Crystal, Case, Method, Remark, "log10 of the probability of reaction per impinging gas molecule at 300 °C, provided the layer does not block it"
the reaction MoO2Cl2* → MoO2Cl* + Cl* on Mo(321) precovered with 10.8 O per nm², 1.11 nm² cell, harmonic transition-state theory on optB88-vdW//rev-vdW-DF2, "the same calculation in rev-vdW-DF2 missed its lab check on clean surfaces' barriers; the layer rearranges into a higher form than its reference, and a lower one may exist; may be too fast, as any rise to the separated fragments isn't counted; further bonds break past the saddle", 0.0